First-principles data

CoAlSn [Pnma] was studied in r²SCAN, where its E_f equals -0.15 eV atom⁻¹. Within MS2, copper niobium selenide (CuNbSe3) [R-3, rhombohedral] (remark: doubtful: it includes the strain energy of another functional's geometry) is found to have an E_f of -0.45 eV atom⁻¹. magnesium titanium chloride (MgTiCl6) [R-3, rhombohedral] was studied in SCAN (remark: doubtful: it includes the strain energy of another functional's geometry), where its E_f equals -1.92 eV atom⁻¹. Within LDA, Rb2ZnGeSe4 [P4/nbm, tetragonal] (remark: doubtful: it includes the strain energy of another functional's geometry) is found to have an E_f of -0.81 eV atom⁻¹. Ti4N5 [C2/m] was studied in HSE06, where its E_f equals -1.65 eV atom⁻¹. Within MACE-MPA-0 (machine-learned potential), Ru2CoNiAl4 [P4/mmm] is found to have an E_f of -0.66 eV atom⁻¹. Within PBEsol, cesium zinc iodide (CsZn2I5) [C2, monoclinic] is found to have an E_f of -1.02 eV atom⁻¹. Within HSE06, Ti2IrPtNi2Ga2 [P-4m2, tetragonal] is found to have an E_f of -0.77 eV atom⁻¹. Fe6AlGe [P4/mmm] was studied in r2SCAN+rVV10 (remark: doubtful: it includes the strain energy of another functional's geometry), where its E_f equals -0.13 eV atom⁻¹. Within r²SCAN, Mg8SnSi3O16 [Pm, monoclinic] is found to have an E_f of -2.92 eV atom⁻¹. Ti4AlGeC2 [P-6m2, hexagonal] was studied in HSE06, where its E_f equals -0.90 eV atom⁻¹. Within MS1, magnesium iridium carbide (MgIr2C6) [Cmmm, orthorhombic] (remark: doubtful: it includes the strain energy of another functional's geometry) is found to have an E_f of 2.00 eV atom⁻¹. Within SevenNet-l3i5 (machine-learned potential), intermetallic LiCu8 [I4/mmm, tetragonal] is found to have an E_f of -0.03 eV atom⁻¹. Mg5Co6Al [Immm] was studied in MACE-MPA-0 (machine-learned potential), where its E_f equals 0.07 eV atom⁻¹. MgAg2GeSe4 [P1] was studied in PET-MAD-S 1.6 (machine-learned potential), where its E_f equals -0.53 eV atom⁻¹. niobium ruthenium germanide (NbRuGe) [P-6m2, hexagonal] was studied in HSE06, where its E_f equals -0.53 eV atom⁻¹. Within r2SCAN+rVV10, Ge2H4O2SSe [Pc] is found to have an E_f of -0.30 eV atom⁻¹. Within r2SCAN+rVV10, platinum tin selenide (PtSnSe3) [P1, triclinic] (ordered variant in P1) is found to have an E_f of -0.25 eV atom⁻¹. barium niobium arsenide (BaNbAs2) [R-3m, rhombohedral] was studied in PET-OMAD-S (machine-learned potential), where its E_f equals -0.70 eV atom⁻¹. Ti4CdC2As [P-6m2, hexagonal] was studied in SevenNet-0 (machine-learned potential), where its E_f equals -0.80 eV atom⁻¹. Within TM, platinum palladium antimonide (PtPdSb4) [P4/mmm, tetragonal] (remark: doubtful: it includes the strain energy of another functional's geometry) is found to have an E_f of -0.27 eV atom⁻¹. Sc4PSeS2 [Imma, orthorhombic] (Imma atomic arrangement with 62% mixed pairs) was studied in BLYP (remark: doubtful: it includes the strain energy of another functional's geometry), where its E_f equals -1.84 eV atom⁻¹. platinum molybdenum sulfide (PtMoS4) [C2/m, monoclinic] was studied in MACE-MPA-0 (machine-learned potential) (remark: doubtful: it includes the strain energy of another functional's geometry), where its E_f equals -0.32 eV atom⁻¹. Within r²SCAN, HgPb3Se2Te2 [Cmmm] is found to have an E_f of -0.44 eV atom⁻¹.